Simulation summary

Within HSE06 ΔSCF on r2SCAN+rVV10 geometries, a C atom (bonded to 2 H and 2 C; one of 2 alike) of intact adsorbed BuOH on TiO2(001) (anatase, hydroxylated, terminal OH at 4.7 nm⁻²) (adsorbate coverage of 0.78 per nm²) (remark: not checked against measurements; the real surface's full reconstruction is left out) is found to have a core-level C 1s binding-energy shift (relative to C bonded to 2 H and 2 C in gaseous BuOH, a mean over 2 such atoms) of -0.07 eV.
Within DFT-r2SCAN, an O atom (bonded to 3 Ga; 2.16 Å from the defect) at an O vacancy (charge +2; the missing O was bonded to 1 In and 2 Ga; nearest metals Ga at 1.7 Å, Ga at 2.0 Å, In at 2.5 Å, Ga at 3.0 Å and Ga at 3.0 Å) in a-In-Ga-O (cation ratio In:Ga = 1:2) (remark: such values missed their lab check; a learned potential made the glass) is found to have a nuclear quadrupole coupling constant C_Q of ¹⁷O of 5.55 MHz and an asymmetry parameter of the nuclear quadrupole interaction of 0.32.
Within DD-PBE0 on HSE06 geometries, a pair made of interstitial K and a C dopant on a Si site in quartz (silica) (P3221, #154) (charge state 0, total spin 1/2, approximate point group C1) is found to have a total spin-up minus spin-down population of the C atoms of 0.69 electrons, a total spin-up minus spin-down population of the K atoms of 0.00 electrons, a total spin-up minus spin-down population of the O atoms of 0.29 electrons and a total spin-up minus spin-down population of the Si atoms of 0.02 electrons.
Within HSE06 ΔSCF on r2SCAN geometries, a pair made of a Ga monovacancy and an As dopant on a N site in alpha-gallium nitride (charge -3, atom: N with 3 Ga at 1.84 to 1.86 Å, 2.2 Å from the defect) (remark: such values missed their lab check) is found to have a N 1s BE shift vs. pristine crystal of -2.63 eV.